Computed values

Q: What does LAK on r2SCAN geometries give for an O atom (neighbours Zn at 2.05 Å (which has 4 O), In at 2.08 Å (5 O), In at 2.12 Å (5 O), In at 2.23 Å (5 O); 4.55 Å from the defect) at an O vacancy holding one H (charge 0; as H on metal; the missing O was bonded to 1 In, 2 Ga and 1 Zn; nearest metals Ga at 1.8 Å, Zn at 2.1 Å, In at 2.3 Å, Ga at 2.4 Å and In at 3.3 Å) in amorphous InGaZnO$_{4}$ (a-InGaZnO$_{4}$) (remark: not checked against measurements; a learned potential made the glass; it may ionize in a larger cell; this form is never the stable one in HSE06)?
A: The ¹⁷O isotropic hyperfine coupling constant is -97.0 MHz, the ¹⁷O hyperfine coupling A$_{xx}$ (smallest-magnitude principal value) is -87.0 MHz, the ¹⁷O hyperfine principal value (intermediate in magnitude) is -88.0 MHz and the ¹⁷O hyperfine tensor eigenvalue of greatest magnitude is -117 MHz.